Relaxed structures from a DFT study of these cases:
- Mg on Ga's site with added H near the interface of Si3N4 on the polar faces of GaN
- Mg on Ga's site near the interface of Si3N4 on the polar faces of GaN

They can include metastable forms and reference structures, such as a clean host or a free molecule. Learned potentials proposed many of the starting structures, and made any amorphous part.

A periodic cell (Ga74H22MgN146Si50), relaxed in r2SCAN:
293
Lattice="11.4786 0 0 -0.4415 11.4701 0 -0.2932 -0.2245 23.9293" pbc="T T T"
H 7.253 10.298 0.025
N 10.162 1.231 0.445
N 0.034 6.63 0.546
N 9.183 4.404 0.688
N 1.689 0.433 0.837
N 6.994 1.966 0.793
N 3.839 2.715 0.841
N 0.763 3.567 0.838
N 6.133 4.981 0.765
N 2.17 8.857 0.829
N 10.541 9.636 0.782
N 4.302 11.093 0.786
N 3.059 5.778 0.859
N 8.306 7.357 0.928
N 5.268 8.08 0.892
N 7.421 10.404 1.014
Ga 8.738 2.499 1.253
Ga 10.137 7.842 1.35
Ga 9.236 10.972 1.319
Ga 6.531 0.275 1.447
Ga 0.406 1.679 1.36
Ga 5.693 3.171 1.41
Ga 10.951 4.876 1.421
Ga 4.753 6.263 1.413
Ga 1.787 7.03 1.366
Ga 0.844 10.184 1.385
Ga 3.373 0.903 1.459
Ga 2.585 4.089 1.465
Ga 7.847 5.562 1.461
Ga 3.919 9.338 1.492
Ga 7.001 8.615 1.562
N 0.362 1.742 3.335
N 8.801 2.504 3.267
N 10.973 4.834 3.34
N 1.698 7.091 3.349
N 10.112 7.848 3.309
N 9.227 10.939 3.296
N 6.538 0.198 3.398
N 3.478 0.95 3.406
N 5.659 3.261 3.368
N 2.576 4.004 3.405
N 7.88 5.551 3.38
N 4.82 6.318 3.381
N 3.915 9.365 3.409
N 0.82 10.125 3.358
N 7.008 8.613 3.464
Ga 1.686 0.451 3.989
Ga 10.098 1.238 3.99
Ga 7.017 1.997 3.958
Ga 3.905 2.736 4.029
Ga 0.81 3.51 3.997
Ga 9.216 4.268 3.979
Ga 6.106 5.032 4.019
Ga 3.03 5.808 3.983
Ga -0.046 6.605 4.017
Ga 8.359 7.337 4.018
Ga 2.127 8.864 4.02
Ga 10.537 9.647 3.978
Ga 7.462 10.43 4.004
Ga 5.233 8.084 4.056
Ga 4.349 11.158 4.055
N 7.015 1.988 5.928
N 9.223 4.274 5.927
N 3.032 5.805 5.945
N 10.538 9.649 5.935
N 1.696 0.459 5.959
N 10.103 1.226 5.952
N 3.909 2.745 5.979
N 0.821 3.51 5.95
N 6.122 5.034 5.96
N -0.057 6.585 5.962
N 8.355 7.347 5.958
N 5.233 8.096 5.987
N 2.139 8.879 5.965
N 7.463 10.418 5.952
N 4.35 11.161 5.998
Ga 6.568 0.209 6.596
Ga 3.453 0.967 6.621
Ga 0.389 1.732 6.624
Ga 8.771 2.492 6.581
Ga 5.681 3.244 6.589
Ga 2.585 4.027 6.602
Ga 10.99 4.788 6.583
Ga 7.895 5.553 6.558
Ga 4.792 6.302 6.6
Ga 1.724 7.088 6.591
Ga 10.116 7.881 6.614
Ga 7.011 8.628 6.569
Ga 3.902 9.371 6.613
Ga 0.818 10.153 6.622
Ga 9.225 10.913 6.608
N 8.766 2.496 8.533
N 5.677 3.235 8.542
N 11.007 4.782 8.528
N 7.894 5.56 8.493
N 4.804 6.291 8.548
N 1.742 7.092 8.525
N 7.001 8.635 8.506
N 6.557 0.196 8.557
N 3.458 0.971 8.577
N 0.403 1.727 8.598
N 2.59 4.025 8.563
N 10.127 7.909 8.563
N 3.903 9.358 8.553
N 0.835 10.156 8.588
N 9.223 10.916 8.562
Ga 9.225 4.297 9.108
Ga 6.14 5.015 9.143
Ga -0.026 6.591 9.143
Ga 8.339 7.362 9.113
Ga 5.247 8.086 9.143
Ga 10.097 1.231 9.192
Ga 7.003 1.976 9.184
Ga 3.907 2.753 9.214
Ga 0.845 3.514 9.242
Ga 3.028 5.808 9.208
Ga 2.141 8.859 9.223
Ga 7.457 10.398 9.18
Ga 4.329 11.142 9.17
Ga 1.722 0.445 9.29
Ga 10.564 9.701 9.302
N 9.221 4.334 11.044
N 0.022 6.569 11.029
N 8.284 7.364 11.004
N 10.068 1.271 11.13
N 6.161 4.967 11.105
N 5.242 8.052 11.084
N 7.445 10.393 11.15
N 4.29 11.094 11.11
N 7.001 1.952 11.157
N 3.911 2.761 11.176
N 0.849 3.51 11.244
N 3.05 5.803 11.16
N 2.147 8.835 11.182
N 1.756 0.449 11.282
N 10.595 9.85 11.289
Ga 10.994 4.87 11.629
Ga 7.904 5.632 11.587
Ga 6.494 0.139 11.712
Ga 8.777 2.565 11.687
Ga 4.834 6.249 11.703
Mg 10.124 7.92 11.673
Ga 7.007 8.582 11.689
Ga 3.926 9.281 11.743
Ga 3.521 0.971 11.847
Ga 5.681 3.209 11.769
Ga 1.683 7.041 11.813
Ga 9.156 11.008 11.836
Ga 0.363 1.706 11.853
Ga 2.614 4.058 11.917
Ga 0.921 10.117 11.994
H 0.19 1.523 13.391
N 6.089 -0.063 13.537
H 3.892 1.153 13.463
N 8.911 2.948 13.553
N 10.752 5.212 13.574
N 8.065 5.786 13.641
N 5.124 6.064 13.618
N 6.98 8.283 13.601
N 1.393 7.115 13.749
N 9.996 7.822 13.66
N 4.046 8.652 13.748
N 2.95 4.294 13.802
N 9.008 -0.006 13.94
N 5.569 3.125 13.856
H 7.09 5.587 13.904
H -0.059 4.543 14.003
N 1.569 9.814 13.967
H 6.545 3.315 14.107
Si 9.182 4.539 14.086
H 4.253 9.593 14.123
Si 8.44 7.541 14.173
Si 5.486 7.623 14.208
Si -0.236 6.856 14.268
H 0.428 2.667 14.439
Si 4.554 4.626 14.361
Si 5.521 1.278 14.526
Si 2.364 8.328 14.489
H 9.312 10.965 14.475
Si 6.941 11.163 14.62
Si 8.801 1.695 14.711
N 0.531 3.413 15.136
N 7.209 1.362 15.251
Si 2.162 3.907 15.265
Si 0.882 10.592 15.254
N 1.495 0.804 15.503
N 10.656 10.632 15.685
N 3.347 2.727 15.842
N 9.187 4.332 15.753
N 4.622 0.429 15.898
N 10.074 1.834 15.905
N 5.682 7.642 15.918
N 8.454 7.871 15.886
N 6.572 10.166 15.935
N -0.393 6.778 16.027
N 4.71 4.814 16.09
Si 10.602 3.451 16.179
N 2.791 8.035 16.18
Si -0.128 0.795 16.279
Si 2.995 1.165 16.279
H 9.068 5.138 16.355
N 1.95 5.246 16.404
Si 7.018 8.589 16.466
Si 9.807 7.583 16.912
Si 4.36 7.919 16.913
N 1.282 10.032 16.903
Si 5.252 10.857 16.922
H 6.395 2.026 17.047
Si 4.524 3.319 16.977
Si 3.446 5.379 17.209
Si 0.498 5.746 17.159
Si -0.37 10.195 17.307
N 4.238 9.567 17.542
N 11.064 4.199 17.615
Si 2.499 9.163 17.61
N 5.679 2.334 17.711
H 6.805 6.043 17.845
N 2.577 1.343 17.929
N -0.161 0.314 18.005
N 10.304 8.911 17.953
N 9.391 6.429 18.095
N 4.062 6.683 18.107
N 6.845 0.109 18.177
N 3.491 3.985 18.198
N 7.074 8.759 18.171
H 2.036 0.6 18.345
N 0.601 6.737 18.597
H 8.722 2.133 18.68
Si 7.92 5.986 18.804
Si 2.662 2.719 18.94
Si 7.362 10.354 18.892
N 9.632 2.198 19.128
Si 10.053 3.877 19.057
Si 5.904 1.264 19.152
N 8.347 4.418 19.338
N 2.098 8.842 19.344
Si 10.353 0.678 19.426
Si 10.562 6.503 19.381
N 8.971 10.664 19.512
Si 6.495 8.117 19.736
Si 10.105 9.29 19.656
Si 4.272 6.267 19.833
N 4.97 -0.075 19.957
N 1.289 3.019 19.967
Si 1.601 7.259 19.95
N 3.805 2.291 20.124
N 10.921 4.967 20.08
N 5.423 4.893 20.169
N 2.561 5.85 20.277
N 7.493 6.853 20.258
N 9.895 7.762 20.326
N 4.886 7.914 20.283
N 6.632 9.748 20.33
N 6.393 2.466 20.365
Si 7.11 4.028 20.441
N 2.136 0.312 20.512
Si 1.118 4.644 20.617
N -0.035 9.883 20.61
Si 1.711 10.057 20.593
Si 3.769 0.732 20.802
Si 4.889 3.359 20.757
Si 4.773 9.731 20.814
N 10.983 0.929 21.14
Si 1.124 1.591 21.059
H -0.393 10.699 21.124
Si 8.691 7.366 21.48
H 0.162 8.227 21.529
N 0.702 7.361 21.568
N 3.131 9.871 21.685
Si 7.255 10.091 21.927
N 8.357 0.282 22.154
N 7.362 4.292 22.177
N 0.77 4.824 22.325
N 8.202 8.743 22.326
N 4.514 3.631 22.415
N 9.544 6.021 22.369
N 5.523 10.141 22.413
H 7.559 0.82 22.512
N 4.074 0.934 22.477
Si 9.799 1.254 22.507
N 1.672 2.296 22.54
N 10.119 3.029 22.523
H 5.495 6.114 22.564
Si -0.164 6.233 22.657
Si 8.967 4.39 22.841
Si 5.785 4.717 22.946
Si 0.378 3.348 23.047
Si 4.046 10.824 22.967
Si 3.426 2.401 23.05
H 1.935 8.631 23.737
H 10.175 9.396 23.69
H 7.957 7.289 23.847
H 5.015 7.913 23.802

A periodic cell (Ga74H22MgN146Si50), relaxed in r2SCAN:
293
Lattice="11.4786 0 0 -0.4415 11.4701 0 -0.2932 -0.2245 23.9293" pbc="T T T"
H 7.242 10.304 0.022
N 10.16 1.231 0.444
N 0.032 6.629 0.545
N 9.182 4.404 0.686
N 1.685 0.433 0.835
N 6.992 1.967 0.789
N 3.838 2.715 0.838
N 0.761 3.566 0.837
N 6.13 4.981 0.761
N 2.166 8.858 0.828
N 10.538 9.636 0.78
N 4.301 11.094 0.782
N 3.056 5.778 0.857
N 8.303 7.357 0.924
N 5.264 8.08 0.889
N 7.417 10.406 1.01
Ga 8.735 2.499 1.252
Ga 10.134 7.841 1.348
Ga 9.233 10.972 1.317
Ga 6.529 0.277 1.447
Ga 0.403 1.678 1.36
Ga 5.692 3.172 1.408
Ga 10.949 4.875 1.42
Ga 4.75 6.264 1.411
Ga 1.784 7.031 1.366
Ga 0.841 10.184 1.384
Ga 3.37 0.903 1.456
Ga 2.583 4.089 1.464
Ga 7.844 5.562 1.458
Ga 3.916 9.339 1.49
Ga 6.998 8.616 1.557
N 0.356 1.744 3.333
N 8.795 2.506 3.265
N 10.968 4.836 3.337
N 1.693 7.092 3.349
N 10.107 7.85 3.307
N 9.221 10.941 3.294
N 6.532 0.201 3.397
N 3.473 0.952 3.403
N 5.654 3.263 3.365
N 2.571 4.006 3.404
N 7.874 5.553 3.376
N 4.814 6.32 3.378
N 3.909 9.367 3.407
N 0.814 10.126 3.357
N 7.002 8.615 3.459
Ga 1.681 0.453 3.987
Ga 10.091 1.24 3.989
Ga 7.012 2 3.959
Ga 3.901 2.738 4.026
Ga 0.804 3.512 3.995
Ga 9.21 4.27 3.978
Ga 6.102 5.033 4.016
Ga 3.025 5.81 3.983
Ga -0.052 6.606 4.017
Ga 8.353 7.338 4.016
Ga 2.122 8.866 4.018
Ga 10.53 9.649 3.976
Ga 7.456 10.431 4.002
Ga 5.229 8.086 4.053
Ga 4.344 11.161 4.053
N 7.007 1.994 5.927
N 0.811 3.514 5.948
N 9.216 4.278 5.924
N 3.025 5.809 5.945
N 10.528 9.651 5.933
N 7.454 10.421 5.949
N 1.688 0.463 5.956
N 10.093 1.23 5.95
N 3.903 2.748 5.975
N 6.115 5.037 5.955
N -0.066 6.588 5.961
N 8.345 7.349 5.953
N 5.226 8.1 5.984
N 2.131 8.881 5.964
N 4.343 11.165 5.995
Ga 6.561 0.214 6.595
Ga 3.446 0.971 6.617
Ga 0.379 1.736 6.62
Ga 8.763 2.499 6.583
Ga 5.674 3.25 6.592
Ga 2.577 4.028 6.597
Ga 10.979 4.791 6.585
Ga 7.886 5.556 6.558
Ga 4.788 6.305 6.597
Ga 1.714 7.09 6.589
Ga 10.103 7.883 6.613
Ga 7.005 8.631 6.569
Ga 3.897 9.376 6.606
Ga 0.808 10.157 6.615
Ga 9.215 10.917 6.606
N 8.757 2.506 8.533
N 5.667 3.244 8.544
N 10.992 4.787 8.53
N 7.881 5.564 8.487
N 4.798 6.296 8.544
N 1.729 7.095 8.528
N 6.993 8.64 8.504
N 3.896 9.367 8.546
N 6.549 0.204 8.555
N 3.448 0.976 8.572
N 0.39 1.733 8.592
N 2.578 4.024 8.557
N 10.11 7.91 8.561
N 0.821 10.16 8.582
N 9.211 10.922 8.559
Ga 9.207 4.31 9.128
Ga -0.048 6.595 9.139
Ga 8.321 7.356 9.129
Ga 5.241 8.092 9.139
Ga 10.084 1.238 9.191
Ga 6.996 1.986 9.186
Ga 3.9 2.758 9.213
Ga 0.831 3.519 9.24
Ga 6.138 5.024 9.159
Ga 3.025 5.803 9.186
Ga 2.135 8.872 9.199
Ga 7.445 10.402 9.18
Ga 4.322 11.152 9.167
Ga 1.709 0.452 9.278
Ga 10.545 9.701 9.293
N 0.003 6.577 11.034
N 8.261 7.358 11.009
N 10.056 1.278 11.128
N 9.203 4.352 11.054
N 6.142 4.98 11.113
N 3.036 5.797 11.142
N 5.231 8.064 11.078
N 7.429 10.404 11.148
N 4.281 11.107 11.105
N 6.992 1.967 11.158
N 3.899 2.764 11.175
N 0.835 3.515 11.242
N 2.144 8.852 11.175
N 1.739 0.449 11.265
N 10.571 9.846 11.28
Ga 10.973 4.87 11.645
Ga 6.485 0.158 11.709
Ga 8.772 2.584 11.695
Ga 7.874 5.643 11.71
Ga 4.821 6.263 11.697
Ga 1.689 7.058 11.698
Mg 10.092 7.919 11.684
Ga 7.004 8.587 11.694
Ga 3.933 9.301 11.734
Ga 0.348 1.709 11.846
Ga 5.671 3.225 11.769
Ga 9.139 11.017 11.833
Ga 3.5 0.973 11.855
Ga 2.604 4.048 11.905
Ga 0.89 10.124 11.956
H 3.792 1.126 13.447
H 0.203 1.513 13.386
N 6.092 -0.024 13.542
N 8.941 2.955 13.555
N 10.812 5.193 13.601
N 8.095 5.792 13.636
N 4.997 6.124 13.608
N 7.002 8.298 13.601
N 10.03 7.844 13.68
N 2.906 4.353 13.818
N 1.493 7.042 13.771
N 4.084 8.71 13.751
N 9.014 -0.001 13.931
N 5.553 3.143 13.862
H -0.016 4.512 14.025
H 1.966 6.136 13.965
N 1.505 9.73 13.967
H 6.524 3.393 14.091
Si 9.144 4.575 14.085
Si 8.437 7.441 14.148
H 4.316 9.656 14.102
Si 5.522 7.622 14.198
Si -0.285 6.826 14.297
Si 4.552 4.665 14.358
H 0.439 2.635 14.457
Si 2.45 8.385 14.51
H 9.311 10.96 14.464
Si 5.579 1.313 14.559
Si 6.953 11.164 14.612
Si 8.823 1.707 14.705
N 0.547 3.368 15.166
N 7.237 1.369 15.265
Si 2.167 3.872 15.288
Si 0.868 10.555 15.259
N 1.517 0.765 15.494
N 10.654 10.621 15.695
N 3.363 2.713 15.831
N 9.205 4.325 15.754
N 4.646 0.435 15.899
N 10.083 1.819 15.914
N 5.7 7.642 15.913
N 8.47 7.852 15.874
N 6.588 10.168 15.93
N -0.377 6.771 16.041
N 4.7 4.82 16.088
Si 10.602 3.44 16.183
N 2.819 8.028 16.176
Si -0.114 0.784 16.28
Si 3.012 1.148 16.272
H 9.046 5.113 16.368
N 1.948 5.243 16.395
Si 7.045 8.583 16.449
Si 9.804 7.577 16.913
Si 4.39 7.918 16.916
N 1.283 10 16.904
Si 5.272 10.855 16.92
Si 4.53 3.322 16.973
H 6.415 2.045 17.058
Si 3.446 5.381 17.208
Si 0.496 5.727 17.175
Si -0.367 10.185 17.316
N 4.248 9.567 17.539
N 11.072 4.188 17.623
Si 2.513 9.156 17.62
N 5.686 2.343 17.713
H 6.814 6.035 17.842
N 2.581 1.339 17.918
N -0.144 0.307 18.009
N 10.306 8.901 17.96
N 9.4 6.422 18.1
N 4.062 6.685 18.107
N 6.854 0.112 18.177
N 3.485 3.981 18.188
N 7.083 8.76 18.162
H 2.034 0.599 18.333
N 0.609 6.728 18.603
H 8.736 2.123 18.663
Si 7.927 5.979 18.802
Si 2.666 2.712 18.935
Si 7.371 10.352 18.888
N 9.638 2.191 19.128
Si 10.058 3.871 19.062
Si 5.908 1.263 19.152
N 8.353 4.412 19.34
N 2.108 8.836 19.348
Si 10.362 0.673 19.428
Si 10.567 6.498 19.387
N 8.979 10.66 19.512
Si 6.504 8.116 19.728
Si 10.11 9.284 19.66
Si 4.279 6.265 19.834
N 4.974 -0.079 19.953
N 1.297 3.013 19.967
Si 1.608 7.253 19.956
N 3.815 2.285 20.112
N 10.927 4.961 20.084
N 5.427 4.889 20.163
N 2.57 5.845 20.279
N 7.499 6.85 20.254
N 9.901 7.758 20.331
N 4.895 7.912 20.278
N 6.639 9.746 20.325
N 6.398 2.461 20.367
Si 7.115 4.023 20.441
N 2.141 0.309 20.509
Si 1.124 4.638 20.619
N -0.028 9.878 20.612
Si 1.717 10.054 20.594
Si 3.774 0.729 20.798
Si 4.893 3.356 20.754
Si 4.781 9.728 20.811
N 10.988 0.925 21.141
Si 1.128 1.586 21.06
H -0.386 10.693 21.126
Si 8.693 7.361 21.48
H 0.17 8.223 21.531
N 0.708 7.357 21.57
N 3.137 9.869 21.684
Si 7.26 10.088 21.924
N 8.362 0.278 22.151
N 7.362 4.292 22.176
N 0.774 4.821 22.326
N 8.204 8.738 22.325
N 4.513 3.63 22.41
N 9.547 6.016 22.367
N 5.528 10.14 22.41
H 7.563 0.815 22.512
N 4.077 0.934 22.472
Si 9.802 1.252 22.507
N 1.674 2.293 22.539
N 10.12 3.027 22.521
H 5.493 6.113 22.558
Si -0.162 6.229 22.657
Si 8.968 4.388 22.841
Si 5.784 4.716 22.943
Si 3.427 2.4 23.049
Si 0.379 3.344 23.047
Si 4.05 10.824 22.965
H 1.931 8.63 23.736
H 10.173 9.396 23.688
H 7.955 7.288 23.844
H 5.009 7.912 23.799

A periodic cell (Ga74H22MgN146Si50), relaxed in r2SCAN:
293
Lattice="11.4786 0 0 -0.4415 11.4701 0 -0.2932 -0.2245 23.9293" pbc="T T T"
H 7.251 10.296 0.025
N 10.162 1.231 0.445
N 0.034 6.63 0.546
N 9.184 4.405 0.687
N 1.688 0.432 0.837
N 6.994 1.965 0.792
N 3.84 2.714 0.84
N 0.764 3.566 0.838
N 6.134 4.98 0.765
N 2.17 8.857 0.831
N 10.541 9.636 0.782
N 4.303 11.093 0.785
N 3.059 5.777 0.86
N 8.306 7.356 0.928
N 5.267 8.079 0.893
N 7.42 10.403 1.014
Ga 8.739 2.498 1.253
Ga 9.236 10.972 1.32
Ga 6.531 0.274 1.448
Ga 0.406 1.678 1.36
Ga 5.694 3.17 1.409
Ga 10.952 4.875 1.421
Ga 4.753 6.262 1.413
Ga 1.787 7.03 1.366
Ga 10.137 7.841 1.35
Ga 0.844 10.184 1.387
Ga 3.372 0.902 1.458
Ga 2.586 4.087 1.465
Ga 7.847 5.562 1.461
Ga 3.919 9.338 1.493
Ga 7.001 8.614 1.562
N 0.36 1.74 3.335
N 8.8 2.502 3.266
N 10.972 4.832 3.338
N 1.696 7.09 3.35
N 10.11 7.847 3.31
N 9.225 10.937 3.297
N 6.536 0.197 3.4
N 3.477 0.948 3.406
N 5.657 3.259 3.367
N 2.574 4.002 3.405
N 7.878 5.55 3.379
N 4.818 6.317 3.381
N 3.913 9.364 3.411
N 0.818 10.124 3.359
N 7.006 8.612 3.464
Ga 1.685 0.45 3.991
Ga 10.096 1.236 3.992
Ga 7.016 1.995 3.96
Ga 3.904 2.734 4.029
Ga 0.807 3.508 3.997
Ga 9.215 4.266 3.978
Ga 6.105 5.029 4.017
Ga 3.028 5.806 3.982
Ga -0.049 6.603 4.017
Ga 8.357 7.336 4.019
Ga 2.125 8.863 4.02
Ga 10.535 9.646 3.979
Ga 7.46 10.428 4.007
Ga 5.232 8.083 4.058
Ga 4.347 11.158 4.056
N 7.012 1.986 5.929
N 0.816 3.507 5.95
N 9.221 4.271 5.924
N 3.027 5.802 5.943
N 10.535 9.646 5.937
N 1.694 0.457 5.961
N 10.1 1.223 5.954
N 3.906 2.741 5.979
N 6.118 5.03 5.956
N -0.061 6.582 5.96
N 8.351 7.345 5.958
N 5.229 8.095 5.991
N 2.135 8.877 5.966
N 7.459 10.415 5.957
N 4.348 11.16 6
Ga 6.565 0.208 6.598
Ga 3.451 0.964 6.625
Ga 0.386 1.73 6.626
Ga 8.769 2.492 6.584
Ga 5.679 3.242 6.591
Ga 2.58 4.023 6.6
Ga 10.985 4.786 6.586
Ga 7.891 5.548 6.553
Ga 4.788 6.296 6.596
Ga 1.718 7.086 6.589
Ga 10.112 7.878 6.615
Ga 7.009 8.624 6.574
Ga 3.897 9.372 6.612
Ga 0.814 10.151 6.625
Ga 9.223 10.911 6.61
N 8.764 2.495 8.534
N 5.673 3.233 8.542
N 10.999 4.779 8.528
N 7.887 5.553 8.482
N 4.795 6.283 8.542
N 1.734 7.09 8.522
N 6.997 8.629 8.517
N 6.554 0.194 8.562
N 3.456 0.966 8.583
N 0.399 1.723 8.599
N 2.582 4.017 8.559
N 10.121 7.904 8.563
N 3.895 9.361 8.554
N 0.828 10.154 8.592
N 9.22 10.913 8.567
Ga 9.216 4.3 9.123
Ga 6.141 5.014 9.148
Ga -0.033 6.586 9.147
Ga 8.339 7.34 9.113
Ga 5.231 8.078 9.124
Ga 10.093 1.231 9.195
Ga 7.002 1.978 9.188
Ga 3.904 2.752 9.214
Ga 0.836 3.512 9.245
Ga 3.016 5.8 9.198
Ga 2.133 8.856 9.223
Ga 7.455 10.4 9.177
Ga 4.329 11.141 9.179
Ga 1.717 0.443 9.293
Ga 10.558 9.693 9.306
N 9.207 4.339 11.047
N 0.014 6.567 11.031
N 8.281 7.335 11.003
N 10.064 1.268 11.133
N 6.148 4.969 11.1
N 3.028 5.793 11.144
N 5.223 8.044 11.072
N 4.298 11.092 11.129
N 7.001 1.953 11.159
N 3.908 2.758 11.176
N 0.838 3.506 11.242
N 2.143 8.832 11.183
N 7.441 10.386 11.164
N 1.756 0.445 11.29
N 10.589 9.842 11.294
Ga 10.978 4.869 11.645
Ga 6.999 8.556 11.577
Ga 6.501 0.151 11.729
Ga 8.78 2.575 11.697
Ga 7.879 5.618 11.691
Ga 4.808 6.234 11.679
Mg 10.115 7.909 11.692
Ga 3.918 9.279 11.742
Ga 3.521 0.974 11.839
Ga 5.681 3.217 11.767
Ga 1.675 7.035 11.811
Ga 9.161 11.01 11.837
Ga 0.358 1.708 11.858
Ga 2.601 4.052 11.916
Ga 0.916 10.112 11.998
H 0.194 1.515 13.394
H 3.941 1.175 13.478
N 8.93 2.974 13.549
N 6.13 -0.025 13.565
N 10.787 5.204 13.585
N 8.064 5.79 13.631
N 5.024 6.066 13.587
N 6.967 8.237 13.572
N 1.41 7.115 13.747
N 10.016 7.838 13.685
N 5.576 3.14 13.845
N 2.947 4.259 13.798
N 4.052 8.661 13.755
H 6.962 9.189 13.93
N 9.007 0.038 13.971
H -0.027 4.537 14.003
N 1.572 9.819 13.967
H 6.545 3.369 14.092
Si 9.148 4.59 14.075
H 4.263 9.594 14.143
Si 8.482 7.378 14.173
Si 5.411 7.547 14.229
Si 4.554 4.613 14.349
Si -0.22 6.846 14.265
Si 5.488 1.315 14.516
H 0.434 2.661 14.453
Si 2.361 8.332 14.489
H 9.315 11.016 14.507
Si 8.813 1.764 14.729
Si 6.958 11.288 14.689
N 0.546 3.396 15.157
N 7.21 1.441 15.296
Si 2.17 3.898 15.267
Si 0.882 10.597 15.253
N 1.506 0.805 15.506
N 9.201 4.34 15.745
N 10.657 10.648 15.683
N 3.369 2.721 15.843
N 4.626 0.424 15.9
N 10.08 1.85 15.925
N 5.68 7.653 15.912
N 8.449 7.85 15.87
N 6.59 10.162 15.908
N -0.38 6.779 16.029
N 4.71 4.816 16.081
Si 10.609 3.47 16.178
N 2.794 8.037 16.18
Si -0.119 0.809 16.283
Si 3.003 1.163 16.287
H 9.03 5.12 16.367
N 1.955 5.244 16.402
Si 7.033 8.578 16.474
Si 9.811 7.58 16.901
Si 4.358 7.92 16.92
N 1.279 10.03 16.901
Si 5.249 10.851 16.917
H 6.403 2.033 17.044
Si 4.537 3.324 16.979
Si 3.451 5.378 17.202
Si 0.504 5.748 17.161
Si -0.375 10.201 17.302
N 4.24 9.566 17.543
N 11.071 4.207 17.621
Si 2.495 9.164 17.609
N 5.686 2.335 17.713
H 6.808 6.043 17.846
N 2.578 1.346 17.932
N 10.296 8.915 17.944
N -0.155 0.318 18.007
N 9.393 6.434 18.094
N 4.068 6.681 18.105
N 6.846 0.101 18.164
N 3.499 3.987 18.196
N 7.076 8.76 18.169
H 2.02 0.612 18.343
H 8.743 2.136 18.647
N 0.606 6.742 18.599
Si 7.925 5.987 18.802
Si 2.667 2.724 18.94
Si 7.366 10.355 18.892
Si 5.91 1.263 19.147
N 9.636 2.201 19.131
Si 10.06 3.88 19.058
N 8.353 4.42 19.337
N 2.104 8.844 19.343
Si 10.357 0.682 19.427
Si 10.565 6.506 19.378
N 8.973 10.667 19.509
Si 10.107 9.291 19.65
Si 6.498 8.117 19.739
Si 4.276 6.264 19.833
N 4.974 -0.073 19.953
N 1.294 3.022 19.967
Si 1.604 7.262 19.952
N 3.809 2.293 20.124
N 10.924 4.971 20.083
N 5.428 4.892 20.168
N 2.565 5.852 20.277
N 7.498 6.854 20.257
N 9.898 7.765 20.324
N 4.889 7.914 20.281
N 6.635 9.749 20.327
N 6.399 2.463 20.363
Si 7.116 4.026 20.439
N 2.139 0.314 20.512
Si 1.121 4.647 20.618
N -0.032 9.885 20.603
Si 1.714 10.059 20.59
Si 3.773 0.733 20.8
Si 4.895 3.358 20.757
Si 4.775 9.732 20.812
N 10.986 0.931 21.14
Si 1.127 1.593 21.059
H -0.391 10.7 21.117
Si 8.695 7.368 21.479
H 0.164 8.229 21.529
N 0.705 7.364 21.57
N 3.134 9.872 21.682
Si 7.257 10.093 21.926
N 8.36 0.283 22.152
N 7.365 4.293 22.175
N 0.773 4.826 22.326
N 8.203 8.744 22.325
N 4.519 3.631 22.415
N 9.547 6.023 22.369
N 5.526 10.143 22.411
H 7.562 0.822 22.511
N 4.077 0.935 22.475
Si 9.802 1.255 22.507
N 1.675 2.298 22.54
N 10.122 3.03 22.522
H 5.498 6.114 22.563
Si -0.162 6.235 22.657
Si 8.97 4.391 22.841
Si 5.788 4.717 22.945
Si 3.428 2.402 23.049
Si 0.381 3.349 23.047
Si 4.048 10.825 22.967
H 1.934 8.63 23.738
H 10.176 9.396 23.691
H 7.957 7.286 23.847
H 5.014 7.911 23.803
